Calculated properties

With RPBE ΔSCF on r²SCAN+rVV10 geometries, we obtain for a P atom (bonded to 3 H, and to Ru of the surface) of intact adsorbed PH3 on (0001) surface of ruthenium with every fcc hollow occupied by one hydrogen atom (coverage 0.99 × 10¹⁴ cm⁻²) (remark: not checked against measurements) a ΔEB(P 2p3/2) relative to P bound to 3 H in PH₃(g), with the adsorbate-free work function φ added to the Fermi-referenced EB of -1.14 eV.
With r²SCAN+rVV10 + spin-orbit coupling, we obtain for N on Se's site in free-standing monolayer 1T-PtSe2 (remark: such values missed their lab check) a (+/0) thermodynamic transition level above the valence band edge of -0.47 eV, a (+/0) thermodynamic transition level below the conduction band edge of 1.86 eV, an ε(+1/0) − E_vac of -6.22 eV, a (0/-) thermodynamic transition level above the valence band edge of 1.39 eV, a (0/-) thermodynamic transition level below the conduction band edge of 0.00 eV and an ε(0/-1) − E_vac of -4.36 eV.
With ωB97M-V without VV10//ωB97X-D3(BJ), we obtain for gaseous BH2(OEt) (name: ethoxyborane) (remark: not checked against measurements) a rotationally averaged electronic polarisability in the static limit of 6.87 Å3.
Calculations on [Zr(SO₃)(OH)₂(H₂O)₄]⁰(aq) (dodecahedral, singlet, ligand bound by 2 O; ligand, in any protonation state: sulfite) with ωB97M-V/SMD//B3LYP-D4 with no outer waters yield an IAO net charge q(Zr) of 1.67 e, an IAO-derived net charge of bound SO₃ of -1.34 e, a mean IAO partial charge on the H₂O ligands of 0.17 e, a mean IAO charge of the hydroxo ligands of -0.50 e and a max q_IAO(H) of 0.433 e.
Calculations on diffusion of the Al vacancy along the Σ5 (210)[001] symmetric tilt grain boundary in CsCl-type NiAl with RPBE (remark: not checked against measurements) yield a migration energy barrier in the [001] direction of 0.81 eV, a migration energy barrier in the [12̄0] direction of 1.50 eV, a minimum migration barrier over directions, relative to the bulk value of -0.84 eV and a migration barrier in the easiest direction minus the bulk's, plus the segregation energy of -1.17 eV.
With transition-state theory on ωB97M-V//r²SCAN+rVV10, we obtain for the reaction O-H* + Si(nPr)(OMe)3 → O-Si(nPr)(OMe)2* + MeOH (Si(nPr)(OMe)3 = trimethoxy(propyl)silane) on hydroxylated monoclinic ZrO₂ (1̄11) surface with a bridging OH density of 4.5 nm⁻² (1.33 nm² supercell, gas pressure 10 Pa) (remark: not checked against measurements) an Ea for desorption of the gaseous product (Arrhenius, 250 °C) of 0.78 eV and a decadic logarithm of the rate constant for release of the gaseous product from the surface in s⁻¹ at 250 °C of 9.2.
Calculations on an isolated slab with 6 metal-atom layers built from bulk P21/c Hf₀.₅Zr₀.₅O₂ in the (010) orientation (clean slab, biaxial strain ε = -3%, Hf planes alternating with Zr planes) with r²SCAN on r²SCAN+rVV10 geometries (remark: not checked against measurements) yield a surface energy per unit area (mean of both faces, relative to the equally strained crystal) of 1.5 J/m2, a relative energy (unstrained monoclinic P21/c bulk taken as zero) of 450.4 meV per cation, a bulk energy difference ΔE (equally strained parent crystal minus unstrained monoclinic P21/c) of 67.0 meV per cation and an absolute value of the vacuum-level discontinuity across the film of 0.04 eV.
Calculations on the C-O pair (C_Si–Oᵢ) in quartz (SiO₂) (P3₂21) (charge -1, spin 1/2, about C1 symmetry, nucleus: Si with 5 O at 1.64 to 1.84 Å, 1.64 Å from the atom with the most spin) with PBEsol on HSE06 geometries (remark: this charge is never the stable one) yield a net unpaired spin inside the atomic Voronoi polyhedron of -0.015 electrons.
With LAK ΔSCF on r²SCAN geometries, we obtain for a-InGaZnO (In:Ga:Zn = 2:1:2) (sample 1, generated by quenching, no defect introduced) (remark: such values missed their lab check; a learned potential made the glass) a change in the mean O 1s − In 3d binding energy difference relative to crystalline In₂O₃ of 0.13 eV, a shift in the mean binding-energy separation (O 1s minus Ga 2p) with respect to crystalline β-Ga₂O₃ of -0.27 eV and a change in the mean O 1s − Zn 2p binding energy difference relative to crystalline ZnO of -0.44 eV.
Calculations on W on Hf's site next to interstitial O in monoclinic HfO2 (P21/c) (charge 0) with r²SCAN (remark: such values missed their lab check) yield an initial-state O 1s core-level binding energy shift relative to the pristine crystal for an atom 3.5 Å from the defect center of 0.09 eV.
Calculations on the reaction [Ti(C₆H₅O₇)(OH)(H₂O)₂](aq) ⇌ [Ti(C₆H₅O₇)(OH)₂(H₂O)]⁻(aq) + H⁺(aq) (ligand, in any protonation state: citrate) with LC-ωPBE-D3(BJ)/SMD//B3LYP-D4 with no outer waters and a literature proton hydration energy (remark: the same calculation in ωB97M-V/SMD missed its lab check; the method's mean absolute error on like measurements is 4.1 log units) yield a pK_a at 25 °C of 1.9.
Calculations on the reaction [C5H9O2]* + Mo(CO)6 → [C5H9O2]Mo(CO)5* + CO at a full inhibitor layer of pivalic acid (bound by tBuCOOH + OH* → C5H9O2* + H2O; 3.6 per nm²) on amorphous Al2O3 with 7.2 OH per nm² (1.11 nm² cell, gas at 10 Pa) with transition-state theory on r²SCAN+rVV10 (remark: not checked against measurements; one patch of a glass that a learned potential made; the slab has a lower form; with estimated vibrations) yield an Arrhenius activation energy of the surface reaction starting from the adsorbed state at 250 °C of 1.83 eV, a log₁₀ of the Arrhenius prefactor for the surface reaction starting from the adsorbed state, in s⁻¹, at 250 °C of 12.3, a base-10 logarithm of the unimolecular rate constant from the adsorbed state in s⁻¹ at 250 °C of -5.4, a log10 kr (reverse reaction, kr in s⁻¹) at 250 °C of 8.6 and a log10 γ (γ = reaction probability per collision) at 250 °C of -19.3.
With HSE, we obtain for self-localized holes in the peroxide configuration (q = +2) in an amorphous In-Zn-O network with 2 In to every 1 Zn (on atoms at most a few Å from an O site at the VB maximum, starting bond distances to Zn/Zn/In = 1.88/1.90/2.05 Å) (remark: a learned potential made the glass; not checked against measurements, and a related check on crystals missed; one site in one model) a (2+/0) thermodynamic transition level below the conduction band edge of 1.04 eV and a (2+/0) thermodynamic transition level above the valence band edge of 0.85 eV.
With r²SCAN+rVV10, we obtain for the band of the bend of OH bonded to Ge (mixed with the rock of CH3 bonded to C; the higher in wavenumber of 2 such; one mode per cell) at the reacting site after the step O-H* + Hf(NEtMe)4 → O-Hf(NEtMe)3* + HNEtMe on 2×1-reconstructed (100) face of germanium with each row consisting of identically oriented OH–Ge–Ge–H dimers (1.3 nm² supercell) (remark: not checked against measurements; this method's intensities are noisy on Si and Ge, and weak ones by twofold or more; the product may have lower forms) an IR intensity per cell with the field normal to the surface of 11 km/mol.
Calculations on an O atom (bonded to 1 In and 2 Ga; 2.77 Å from the defect) at an O vacancy holding two H (charge +2; as one H on metal and a hydroxyl; the missing O was bonded to 1 In, 1 Ga and 2 Zn; nearest metals Ga at 1.9 Å, Zn at 2.1 Å, Zn at 2.5 Å, In at 2.6 Å and Ga at 3.5 Å) in a-InGaZnO₄ model prepared by cooling at 3 K/ps with HSE06 on r²SCAN geometries (remark: such values missed their lab check; a learned potential made the glass; includes a lasting rearrangement of the glass) yield a ¹⁷O quadrupolar coupling constant C_Q of 5.19 MHz.
Calculations on the gas-phase dissociative ionization e⁻ + ZnH(hmds) → Zn(hmds)⁺ + H + 2 e⁻ (hmds: bis(trimethylsilyl)amido) with r²SCAN-D4//ωB97X-D3(BJ) (remark: not checked against measurements) yield an Eth (thermochemical, 0 K) of 10.71 eV.
Calculations on the reaction CO2* → CO* + O* on Mo(110) precovered with 5.3 C per nm² (1.12 nm² cell) with RPBE//rev-vdW-DF2 (remark: the layer has a lower arrangement that the search missed; the surface itself rearranges) yield a ΔETS relative to the clean surface (gas-phase reference for both) of -0.48 eV.
With transition-state theory with Eckart tunneling on PBE0-D3(BJ)//ωB97X-D3(BJ), we obtain for the gas-phase silylation RhH(CO)4 + Si2H6 → Rh(SiH3)(CO)4 + SiH4 (remark: not checked against measurements) a log10 k_HPL at 100 °C (k in cm³/molecule/s) of -40.2, a log10 k_HPL at 200 °C (k in cm³/molecule/s) of -34.8, a log10 k_HPL at 300 °C (k in cm³/molecule/s) of -31.2 and a log10 k_HPL at 400 °C (k in cm³/molecule/s) of -28.7.
With r²SCAN+rVV10//rev-vdW-DF2, we obtain for the (10-10) surface of Ti5Si3 (P63/mcm) (outer planes as cut: Ti2/Ti2/Si2/Si2 at depths of 0.0/0.5/0.9/2.3 Å) (remark: not checked against measurements) a surface energy per unit area (at mid-range chemical potentials) of 2.7 J/m2.
With rev-vdW-DF2, we obtain for the reaction Rh(cod)(Cp)* + O* → Rh(cyclo[CCHCHCHCH])(cod)* + OH* on Rh(211) (cod: 1,5-cyclooctadiene) (remark: this method puts whole depositions too far uphill) a reaction energy at infinite separation of the adsorbed species of -1.25 eV.
With ωB97M-V without VV10//ωB97X-D3(BJ), we obtain for gaseous 4-MeC6H4NH2 (name: 4-methylaniline) a dipole moment of 1.23 D and a rotationally averaged electronic polarisability in the static limit of 14.1 Å3.
Calculations on a free-standing rock-salt (Fm-3m) MgO(100) slab with 7 cation layers (3×3 cell, bare, doped with 1 Ca for Mg per 79 Å² cell, dopants in the middle layers) with PBEsol on r²SCAN+rVV10 geometries (remark: not checked against measurements) yield a solution energy (taking up rock-salt CaO and giving off rock-salt MgO) of 0.996 eV per Ca and a magnitude of the dopant-induced change in the vacuum potential step across the slab of 0.00 eV.
Calculations on gaseous MgBr(OH) (name: bromo(hydroxo)magnesium) with ωB97M-V//ωB97X-D3(BJ) (remark: not checked against measurements) yield an IE_v of 10.65 eV, an adiabatic IE of 10.36 eV, an EA (vertical) of 0.17 eV, an adiabatic EA of 0.62 eV and a vertical detachment energy (VDE) of the anion of 1.46 eV.
With r²SCAN, we obtain for wz-GaN:Ca,Ti with 8.33% Ca and 8.33% Ti as percentages of all cation sites (stress-free, Ga₄₀Ca₄Ti₄N₄₈ SQS supercell, one configuration) (remark: not checked against measurements) a longitudinal acoustic velocity along c (open circuit) of 7.52 km/s.
Calculations on a surface Ti atom (bonded to 5 N, and to N of the adsorbate; 0.1 Å below the adsorbate-free surface's top heavy atom) beside intact adsorbed aniline on bare TiN (100) substrate (coverage 0.86 × 10¹⁴ cm⁻²) with r²SCAN+rVV10 yield a d_min(Ti–N) of 2.06 angstrom, a d_max(Ti–N) of 2.13 angstrom and a r(Ti_surf–N_ads) of 2.37 angstrom.
With transition-state theory on optB88-vdW//r²SCAN+rVV10, we obtain for MoCl5 adsorbed on a full inhibitor layer of HCOOH (bound by HCOOH + NH2* → CHO2* + NH3; 4.3 per nm²), less one molecule per cell, on amorphous Si₃N₄ with surface densities of 4.3 NH₂ and 4.3 NH per nm² (1.16 nm² surface unit cell) (remark: not checked against measurements; one patch of a glass that a learned potential made; the slab has a lower form; with estimated vibrations) an activation energy of non-dissociative desorption at 400 °C (Arrhenius) of 1.34 eV, a log10 of the rate coefficient for molecular desorption in s⁻¹ at 250 °C of 4.7, a log10 of the rate coefficient for molecular desorption in s⁻¹ at 400 °C of 7.6 and a log10 of the rate coefficient for molecular desorption in s⁻¹ at 550 °C of 9.4.
With r²SCAN ΔSCF, we obtain for a metal with a share of the trapped electrons at an O vacancy holding one H (charge -1; with two electrons trapped on metals) in a-InGaZnO (In:Ga:Zn = 4:1:1) (remark: not checked against measurements; a learned potential made the glass; without the cell's charged background, about 0.2 eV higher per unit of positive charge; some sites may ionize in a larger cell; some sites aren't minima in HSE06; some sites include a lasting rearrangement of the glass; most sites are probably less stable than at charge +1) a Ga 2p core-level shift (CLS) averaged over 4 Ga sites and referenced to the mean Ga binding energy in the defect-free film of -0.33 eV, a minimum Ga 2p core-level binding-energy shift over 4 Ga sites (relative to the Ga mean in the defect-free film) of -0.64 eV and a maximum ΔEB(Ga 2p) over 4 Ga-occupied sites, referenced to the mean for Ga in the defect-free film of -0.02 eV.
Calculations on the gas-phase reaction cyclo[C(CH3)CH2CH2CH2CH2CH] → cyclo[C(CH3)CHCH2CH2CH2CH] + H with PBE0-D3(BJ) (remark: not checked against measurements) yield a ΔH_298K of reaction of 337.5 kJ mol⁻¹ and a ΔS at 298 K and 1 bar of 135 J/(mol K).
Calculations on CH₃CHCH* → CH₃CCH* + H* on the Si-terminated NiSi₂(111) surface with r²SCAN+rVV10//rev-vdW-DF2 (remark: the same calculation in rev-vdW-DF2 missed its lab check) yield an intrinsic activation energy of the surface step, from the adsorbed reactant of 1.47 eV.
Calculations on Mo₂N (I4₁/amd) (r2SCAN-relaxed structure) with PBEsol + Boltzmann transport with a constant mean free path (remark: the same calculation in r2SCAN missed its lab check; the lattice has imaginary phonons at 295 K in one or more functionals) yield an apparent charge-carrier density from the modulus of the mean Hall constant at 295 K of 3.86 ×10²² cm⁻³ and a ratio of Hall mobility to mean free path (in nm) at 295 K of 2.02 cm²/Vs.
Calculations on tris(dimethylamino)(methyl)silane adsorbed on W (110), bare (1.13 nm² surface unit cell) with transition-state theory on r²SCAN+rVV10 yield an activation energy of non-dissociative desorption at 250 °C (Arrhenius) of 1.91 eV, a log10 of the prefactor of molecular desorption in s⁻¹ at 250 °C of 21.8, a log10 of the rate coefficient for molecular desorption in s⁻¹ at 150 °C of -0.9, a log10 of the rate coefficient for molecular desorption in s⁻¹ at 250 °C of 3.4, a log10 of the rate coefficient for molecular desorption in s⁻¹ at 350 °C of 6.4 and a log10 of the rate coefficient for molecular desorption in s⁻¹ at 450 °C of 8.5.
With DD-PBE0, we obtain for a N₂ molecule at an interstitial site in amorphous InGaZnO with an In:Ga:Zn ratio of 1:2:1 (next to a void, where at charge 0 it settles as molecular N₂, one N forming a 2.36 Å bond to Zn and the other lacking metal bonds, Fermi level at the bottom of the conduction band, N₂ gas as the reference state) (remark: a learned potential made the glass; not checked against measurements; without dispersion; one site in one model; includes a lasting rearrangement of the glass) an E_f (q = 0) of 1.30 eV.